Calculated properties

| crystal | symmetry | case | theory | remark | result |
|---|---|---|---|---|---|
| Cs2SF2Br4 | I4/mmm | - | PBEsol | - | hole mass (harmonic mean over directions) 1.291 m_e |
| β-O | R-3m | -2% biaxial strain in the (0001) plane | LDA | doubtful | hole mass (harmonic mean over directions) 2.955 m_e |
| AlCr$_{2}$ScO$_{6}$ | R3 | - | MGGAC | doubtful | hole mass (harmonic mean over directions) 4.063 m_e |
| SrCa2MoN4 | Pmn21 | at 4 GPa | r2SCAN | - | hole mass (harmonic mean over directions) 2.325 m_e |
| CuAgCa$_{2}$S$_{2}$F$_{2}$ | P-4m2 | in the unit cell of Sr$_{2}$AgCuS$_{2}$F$_{2}$ | rSCAN | - | hole mass (harmonic mean over directions) 1.090 m_e |
| Ta$_{2}$Bi$_{2}$PbO$_{9}$ | I4/mmm | - | r2SCAN | - | hole mass (harmonic mean over directions) 0.840 m_e; median energy of the optical transitions 6.580 eV |
| Cd$_{2}$PbSeTe$_{2}$ | P3m1 | 2 GPa | SCAN+rVV10 | - | hole mass (harmonic mean over directions) 0.325 m_e |
| CdSbS$_{2}$Cl | C2/m | - | SOGGA | - | hole mass (harmonic mean over directions) 0.974 m_e |
| CF3I | Cmce | at 0.5 GPa | r²SCAN+D3(BJ) | - | hole mass (harmonic mean over directions) 1.679 m_e |
| Ga2AlB2As5 | Cm | - | PBEsol | doubtful: the gap is so narrow that the bands may be inverted | hole mass (harmonic mean over directions) 0.322 m_e |
| Mg8SeTe7 | Pmm2 | - | PBEsol | - | hole mass (harmonic mean over directions) 0.419 m_e; shear modulus (Hill average) 11.97 GPa; Young's modulus (Hill average) 32.44 GPa; Poisson's ratio (Hill average) 0.355; longitudinal speed of sound in a polycrystal 3.773 km/s |
| BaSr3O3 | Imm2 | - | r2SCAN | - | hole mass (harmonic mean over directions) 0.594 m_e; energy relative to the R3m order -0.999 meV/atom |
| rhombohedral bismuth ferrite | R3c | [1-100]–[11-20] shear strain: +3.6% | r2SCAN | doubtful | hole mass (harmonic mean over directions) 1.507 m_e |
| Zn$_{2}$AlSbO$_{6}$ | R3 | - | optB88-vdW | - | hole mass (harmonic mean over directions) 2.967 m_e |
| C4O6 | P21/c | - | r²SCAN+D3(BJ) | doubtful | hole mass (harmonic mean over directions) 4.870 m_e |
| Au$_{2}$NaRb$_{3}$As$_{2}$ | Pm | - | r2SCAN | - | hole mass (harmonic mean over directions) 1.554 m_e |
| ordered Cd$_{0.5}$Hg$_{0.5}$S | Pna2$_{1}$ | +0.75% equibiaxial strain in (001) | PBEsol | doubtful: the gap is so narrow that the bands may be inverted | hole mass (harmonic mean over directions) 0.131 m_e |
| Sc$_{2}$S$_{2}$Se | Immm | [001]–[100] shear strain: +3% | SCAN+rVV10 | doubtful | hole mass (harmonic mean over directions) 0.353 m_e |
| monoclinic TaBiBa$_{2}$O$_{6}$ | - | - | PBEsol | doubtful | hole mass (harmonic mean over directions) 0.418 m_e |
| C$_{22}$H$_{18}$B$_{2}$ | P2$_{1}$/c | 8 GPa | rVV10 | doubtful | hole mass (harmonic mean over directions) 2.070 m_e |
| CdSr2MoO5 | Immm | - | PBEsol | doubtful | hole mass (harmonic mean over directions) 0.572 m_e |
| C$_{6}$H$_{4}$IN$_{3}$ | Fdd2 | - | LDA | - | hole mass (harmonic mean over directions) 2.018 m_e |
| MgLi2SiSe4 | I-42m | - | OFR2 | - | hole mass (harmonic mean over directions) 1.267 m_e |
| Mg$_{2}$SrTe$_{3}$ | P-3m1 | - | MS2 | - | hole mass (harmonic mean over directions) 0.343 m_e |
| Al$_{2}$YLaO$_{6}$ | Imm2 | - | LAK | doubtful | hole mass (harmonic mean over directions) 1.690 m_e |
| carbon disulfide | P4$_{2}$/mnm | - | GLLB-SC | doubtful | hole mass (harmonic mean over directions) 1.304 m_e |
| Ti$_{2}$Al$_{2}$O$_{7}$ | Fd-3m | - | N12 | - | hole mass (harmonic mean over directions) 1.048 m_e |
| PbLaFeSnO6 | Pc | - | r²SCAN+rVV10 | not the ground state; doubtful | hole mass (harmonic mean over directions) 1.430 m_e |
| BeHgZn8Se6Te4 | C2 | - | SOGGA | - | hole mass (harmonic mean over directions) 0.201 m_e |
| K$_{2}$CsI$_{3}$ | P-3m1 | - | r2SCAN | - | hole mass (harmonic mean over directions) 1.351 m_e; shear modulus (Hill average) 5.71 GPa; Young's modulus (Hill average) 14.68 GPa; elastic constant C11 18.12 GPa; elastic constant C12 6.09 GPa |
| C2H6Zn | P21/c | - | rVV10 | doubtful | hole mass (harmonic mean over directions) 2.626 m_e |
| GeSb$_{4}$Se$_{7}$ | P-3m1 | - | r²SCAN+rVV10 | doubtful: the gap is so narrow that the bands may be inverted | hole mass (harmonic mean over directions) 0.173 m_e |